First-principles data

HSE06 gives a (010) slab of orthorhombic InSn5 (space group #65) (film 21.6 angstroms in thickness) a WF of 4.20 eV.